Calculated properties

crystal, space group, method, result
rhombohedral Mo6 Pb1 Se8, R-3, r2SCAN, interband ε2 (0.5 eV) 6.9; interband ε2 (0.75 eV) 9.1; interband ε2 (1 eV) 5.0; interband ε2 (1.25 eV) 2.8; interband ε2 (1.5 eV) 6.8; interband ε2 (2 eV) 11
rhombohedral Ag2 Ga7 Sr3, R-3m, r2SCAN, interband ε2 (3 eV) 10; interband ε2 (5 eV) 5.1
Ca2Au4ZnGa3, P-4m2, r2SCAN, interband ε2 (0.5 eV) 108; interband ε2 (0.75 eV) 52; interband ε2 (1 eV) 31; interband ε2 (1.25 eV) 20; interband ε2 (1.5 eV) 16; interband ε2 (2 eV) 16
tetragonal Ir1 Zr2, I4/mcm, r2SCAN, interband ε2 (3 eV) 15; interband ε2 (5 eV) 12
Sr3CaMg8, R3m, r2SCAN, interband ε2 (0.5 eV) 56; interband ε2 (0.75 eV) 53; interband ε2 (1 eV) 42; interband ε2 (1.25 eV) 22; interband ε2 (1.5 eV) 12; interband ε2 (2 eV) 5.1
tetragonal Bi1 Pd9 Ti2, P4/mmm, r2SCAN, interband ε2 (0.5 eV) 42; interband ε2 (0.75 eV) 52; interband ε2 (1 eV) 46; interband ε2 (1.25 eV) 44; interband ε2 (1.5 eV) 39; interband ε2 (2 eV) 42
monoclinic Ge1 La2 Ni2, C2/c, r2SCAN, interband ε2 (3 eV) 16; interband ε2 (5 eV) 8.2
tetragonal Eu1 H6 Pt2, P4/mmm, r2SCAN, interband ε2 (3 eV) 2.8; interband ε2 (5 eV) 2.4
monoclinic C1 Co1 Sc1, C2/m, r2SCAN, interband ε2 (0.5 eV) 22; interband ε2 (0.75 eV) 33; interband ε2 (1 eV) 29; interband ε2 (1.25 eV) 27; interband ε2 (1.5 eV) 23; interband ε2 (2 eV) 19
orthorhombic Al5 Au1 Ca1 Pt1, Imm2, r2SCAN, interband ε2 (0.5 eV) 29; interband ε2 (0.75 eV) 23; interband ε2 (1 eV) 27; interband ε2 (1.25 eV) 28; interband ε2 (1.5 eV) 27; interband ε2 (2 eV) 22
tetragonal Mg2 Ru2 Sn1, P4/mbm, r2SCAN, interband ε2 (3 eV) 13; interband ε2 (5 eV) 9.6
Sr2Cu4Zn3Ga, P-4m2, r2SCAN, interband ε2 (0.5 eV) 101; interband ε2 (0.75 eV) 58; interband ε2 (1 eV) 41; interband ε2 (1.25 eV) 35; interband ε2 (1.5 eV) 26; interband ε2 (2 eV) 13
Mg2ZnAl2, P4/mbm, r2SCAN, interband ε2 (3 eV) 10; interband ε2 (5 eV) 2.0
monoclinic Mg2 Sn2 Sr1, P21/m, r2SCAN, interband ε2 (3 eV) 22; interband ε2 (5 eV) 4.4
cubic Co1 Cu1 Hf1 Sc1, F-43m, r2SCAN, interband ε2 (3 eV) 9.4; interband ε2 (5 eV) 10
tetragonal Ir1 Mo1 Nb2, P4/mmm, r2SCAN, interband ε2 (3 eV) 21; interband ε2 (5 eV) 17
orthorhombic Co2 Ru1 Zr3, Cmmm, r2SCAN, interband ε2 (3 eV) 20; interband ε2 (5 eV) 13
tetragonal Bi1 In2 Mg1, P4/mmm, r2SCAN+rVV10, interband ε2 (3 eV) 13; interband ε2 (5 eV) 2.4
monoclinic Au6 Hf1 Zr1, C2/m, r2SCAN, interband ε2 (3 eV) 11; interband ε2 (5 eV) 11
Y2Al2Ge, Cmcm, r2SCAN, interband ε2 (0.5 eV) 29; interband ε2 (0.75 eV) 30; interband ε2 (1 eV) 23; interband ε2 (1.25 eV) 15; interband ε2 (1.5 eV) 17; interband ε2 (2 eV) 16
cubic Ir1 Mo1 Si1 V1, F-43m, r2SCAN, interband ε2 (0.5 eV) 4.9; interband ε2 (0.75 eV) 5.3; interband ε2 (1 eV) 10; interband ε2 (1.25 eV) 18; interband ε2 (1.5 eV) 34; interband ε2 (2 eV) 39
tetragonal Cu1 Pd1 Ti4, P4/mmm, r2SCAN, interband ε2 (3 eV) 12; interband ε2 (5 eV) 7.7
hexagonal C2 Sc1 Ti1, P63/mmc, r2SCAN, interband ε2 (0.5 eV) 11; interband ε2 (0.75 eV) 8.2; interband ε2 (1 eV) 6.2; interband ε2 (1.25 eV) 5.1; interband ε2 (1.5 eV) 6.8; interband ε2 (2 eV) 13
tetragonal Mn1 Rh1 Zn2, I4/mmm, r2SCAN, interband ε2 (3 eV) 14; interband ε2 (5 eV) 6.3